First-principles data

formula, symmetry, system, theory, computed band gap [eV], experiment
VMoTaO₆(101) surface, P-42₁m, 8.3 Å slab, DFT-HSE06, 0.90, -
Fe3Si, P63/mmc, "(0001) surface, 8.1 Å film", rVV10, 0.00, "bulk Fe3Si (Fm-3m): band gap 0 eV (metallic, no gap)"
Ni2Sn3, -, "(0001) film, about 12 Å thick, with Ge for the outermost Sn", DFT-HSE06, 0.00, -
Mg2CdHgSe4, P3m1, "(11-20) surface, 6.4 Å film", HSEsol, 2.62, -
Cu3Au-type MgPt₃, -, -, r²SCAN+SOC, 0.00, -
Rb2CdSbH, P21/m, -, DFT-PBEsol, 1.40, -
Mg₂AgInSe₄(010) surface, Cm, 6.4 Å slab, DFT-r2SCAN, 1.21, -
Mn₄Co₈Al₂SnSi, C2/m, -, DFT-PBEsol, 0.00, -
HfZrNi₃, Cmc2₁, -, DFT-r2SCAN, 0.00, -
Sr2Ag, -, "(101) film, about 10 Å thick", DFT-HSE06, 0.00, -
MnAu3, I4/mmm, "(100) surface, 6.0 Å film", DFT (LDA), 0.00, -
BaZrP2, R-3m, "(11-20) surface, 7.8 Å film", HSE12s, 0.77, -